DFT results

low-density amorphous InGaZnO4 (5.24 g/cm³), In atom (neighbours O at 2.05, 2.10, 2.14, 2.16 and 2.58 Å; nearest metal Zn at 3.07 Å; 2.85 Å from the defect) at an O vacancy holding two H (charge +1; as one H on metal and a hydroxyl; the missing O was bonded to 1 In, 1 Ga and 1 Zn; nearest metals Ga at 1.7 Å, Zn at 2.0 Å, Zn at 2.9 Å, In at 3.0 Å and In at 3.6 Å)
functional: HSE06 on r2SCAN geometries
remark: not checked against measurements; a learned potential made the glass; this method's Ga and In couplings were 30 to 70% too small in two measured radicals; the isotropic part lacks core polarization
isotropic ¹¹⁵In hyperfine coupling: 307 MHz
principal ¹¹⁵In hyperfine value (smallest in size): 305 MHz
principal ¹¹⁵In hyperfine value (middle in size): 305 MHz
principal ¹¹⁵In hyperfine value (largest in size): 311 MHz